Simulation summary

crystal & space group & system & method & remark & result \\
\hline
ZrTaMo$_{14}$ & Cmmm, #65 & He$_{i}$[0] center, 32-atom cell & PBEsol & - & density of electronic states g(E) within roughly 0.4 eV on either side of the Fermi level 0.576 states/eV per atom \\
TaMoN & P4/nmm, #129 & Ag$_{Mo}$ center, 25% Ag & r²SCAN+SOC & - & density of electronic states g(E) within roughly 0.4 eV on either side of the Fermi level 0.408 states/eV per atom \\
Ta$_{2}$Al & I4$_{1}$/amd, #141 & - & PBEsol & - & density of electronic states g(E) within roughly 0.4 eV on either side of the Fermi level 0.535 states/eV per atom \\
ordered MgIn$_{0.5}$Ga$_{0.5}$ & F222, #22 & - & PBEsol & doubtful & density of electronic states g(E) within roughly 0.4 eV on either side of the Fermi level 0.399 states/eV per atom \\
Sr$_{2}$Zn$_{5}$Ge$_{3}$ & Cmm2, #35 & Al$_{Zn}$ center (next to 1 Ge and 4 Zn), 1 in 15 & r2SCAN & - & density of electronic states g(E) within roughly 0.4 eV on either side of the Fermi level 0.220 states/eV per atom \\
Al$_{4}$Hf$_{2}$ZrC$_{6}$ & R3m, #160 & V$_{C}$[0] center (site 1 of 6), 52-atom cell & PBEsol & - & density of electronic states g(E) within roughly 0.4 eV on either side of the Fermi level 0.178 states/eV per atom \\
Sr$_{4}$YTe$_{5}$ & I4/m, #87 & V$_{Te}$[0] center (next to 4 Sr and 2 Y), 30-atom cell & WC & - & density of electronic states g(E) within roughly 0.4 eV on either side of the Fermi level 0.394 states/eV per atom \\
Sc3SiC & Pm-3m & neutral Si-on-C antisite, 35-atom cell & HISS & - & density of electronic states g(E) within roughly 0.4 eV on either side of the Fermi level 0.372 states/eV per atom \\
Ca$_{2}$Pd$_{3}$AgSb$_{4}$ & P$\bar{4}$m2, #115 & V$_{Sb}$[0] center (site 1 of 3), 30-atom cell & PBEsol & - & density of electronic states g(E) within roughly 0.4 eV on either side of the Fermi level 0.426 states/eV per atom \\
GdCoSi$_{3}$ & Fmm2, #42 & - & PBEsol+SOC & - & density of electronic states g(E) within roughly 0.4 eV on either side of the Fermi level 0.380 states/eV per atom; maximum site-projected spin moment 6.696 Bohr magnetons; maximum magnitude of the site-projected orbital moment 0.066 Bohr magnetons \\
ordered Mg$_{0.5}$Zn$_{0.5}$Rh & P4/mmm, #123 & Rh$_{Mg}$[0] center, 32-atom cell & PBEsol & - & density of electronic states g(E) within roughly 0.4 eV on either side of the Fermi level 0.829 states/eV per atom \\
Zr$_{2}$NbSi$_{2}$ & P4/mbm, #127 & W$_{Nb}$ center, 1 in 6 & PBEsol & - & density of electronic states g(E) within roughly 0.4 eV on either side of the Fermi level 0.450 states/eV per atom \\